Simulation summary

Formula; Symmetry; System; Method; Remark; ΔE_sub [eV]
L12 TaCo₃; -; Hf_Ta, 1 in 8; r²SCAN+SOC; -; 0.12
trigonal TaTi₂Sn₂Se₁₀; P3m1, No. 156; P_Se (site 9 of 10), 1 in 30; r²SCAN+D3(BJ); -; 1.72
monoclinic Y₂O₃; C2/m, No. 12; Pb_Y (site 2 of 3), 1 in 12; PBEsol; -; 7.42
CaV2O5; Pmmn; Al substituting for V, 1 in 8; r²SCAN+rVV10; doubtful: it includes the strain energy of another functional's geometry; -0.45
La2PtAuZn4; Amm2; Cu substituting for Pt, 1 in 4; SevenNet-0 (machine-learned potential); -; 1.77
orthorhombic In₂Ga₂Al₃Sb₇; Imm2, No. 44; B_Al (site 1 of 2), 1 in 6; HSE06; -; 2.14
tetragonal Y₄SnBi₂; I4̄2d, No. 122; In_Sn, 1 in 4; PET-OMAD-S (machine-learned potential); -; 0.80
monoclinic K₂Zn₃O₄; C2/c, No. 15; N_O (site 1 of 2), 1 in 16; r2SCAN; -; 4.59
orthorhombic BaScCuS₃; Cmcm, No. 63; As_S (6-fold site), 1 in 18; PET-OMAD-S+D3(BJ) (machine-learned potential); -; 2.60
tetragonal HgZnSeTe; P4̄m2, No. 115; Cu_Zn (next to 4 Te), 1 in 8; r²SCAN+SOC; doubtful: it includes the strain energy of another functional's geometry; 0.97
TaAs; I41md; In substituting for Ta, 1 in 18; HSE06; doubtful: it includes the strain energy of another functional's geometry; 3.90
vacancy-ordered double perovskite rubidium hexachlorostannate; -; K atom occupying a Rb lattice site, 1 in 8; PBEsol+D3(BJ); doubtful: it includes the strain energy of another functional's geometry; 0.25
monoclinic Cu₂Ga₂SeTe₃; C2, No. 5; Zn_Ga, 1 in 8; r2SCAN; -; 0.04
monoclinic Rb₃LuF₆; C2/m, No. 12; O_F (3-fold site), 1 in 18; HSE06; -; 4.12
tetragonal HfAgGe₂; P4/nmm, No. 129; Al_Ge (next to 4 Ge and 4 Hf), 1 in 16; AM05; doubtful: it includes the strain energy of another functional's geometry; 0.16
monoclinic K₂SnHfSe₄; P2/m, No. 10; Ga_Sn, 1 in 4; HSE06; doubtful: it includes the strain energy of another functional's geometry; 0.41